[hybrid DFT (HSE06)] BaP2Pd2Sr (#164): calculated band gap = 0.00 eV
[hybrid DFT (HSE06)] AcNaTe2, film, in (11-20) orientation,, thickness ≈ 9 Å, indexed as {110} in the underlying cubic cell, Bi substituted for the outermost Ac: calculated band gap = 1.79 eV
[hybrid DFT (HSE06)] BCo2GeY(100) (#107), film thickness 3.7 Å: calculated band gap = 0.00 eV
[hybrid DFT (HSE06)] BaSrAu4 (Immm), (100) surface, 9.5 Å film: calculated band gap = 0.00 eV
[hybrid DFT (HSE06)] CoFe2Ni2Pt(110) (#99), film thickness 3.6 Å: calculated band gap = 0.00 eV
[hybrid DFT (HSE06)] Ag2Al3Sc (#191): calculated band gap = 0.00 eV
[DFT (r2SCAN)] Hf2AsP (R3m), (11-20) surface, 7.3 Å film: calculated band gap = 0.00 eV
[hybrid DFT (HSE06)] BGeNaO4(100) (#82), film thickness 9.6 Å: calculated band gap = 3.79 eV
[DFT (PBEsol)] AgCu3Ni2Sn2(11-20) (#166), film thickness 4.3 Å: calculated band gap = 0.00 eV
[optPBE-vdW] CaBe2Ge2-type As2CeNi2(100), film thickness 6.3 Å: calculated band gap = 0.00 eV
[DFT (PBEsol)] GeRuSm(100) (#129), film thickness 4.3 Å: calculated band gap = 0.00 eV
[DFT (r2SCAN)] Ag2BaSeSnTe3 (#1): calculated band gap = 0.36 eV
[hybrid DFT (HSE06)] Au2SnSr3(101) (#123), film thickness 7.2 Å: calculated band gap = 0.00 eV
[optB88-vdW] GeSSe9Sn4 (#8): calculated band gap = 0.39 eV
[HLE16] AlIn3N3P(010) (#8), film thickness 3.6 Å: calculated band gap = 0.00 eV
[DFT-LDA] LuO4Sb (#125): calculated band gap = 2.01 eV
[DFT (PBEsol)] Bi2FeSc3Ti3 (#189): calculated band gap = 0.00 eV
[hybrid DFT (HSE06)] Hf2SiZn(110) (#11), film thickness 8.9 Å: calculated band gap = 0.00 eV
[MS-B86bl] Cu3PdPt2 (#123): calculated band gap = 0.00 eV
[hybrid DFT (HSE06)] arsenopyrite-type RhSb2 (remark: doubtful: the gap is so narrow that the bands may be crossed or inverted): calculated band gap = 0.12 eV
[hybrid DFT (HSE06)] InSe4Sn3(110) (#123), film thickness 14.8 Å: calculated band gap = 0.00 eV
[hybrid DFT (HSE06)] Bi2InPd6(10-10) (#189), film thickness 6.5 Å: calculated band gap = 0.00 eV
[DFT (r2SCAN)] RhYZn, film, in (10-10) orientation,, thickness ≈ 12 Å, indices referred to the ordered cell: calculated band gap = 0.00 eV
[HISS+SOC] S2Y (#12): calculated band gap = 3.37 eV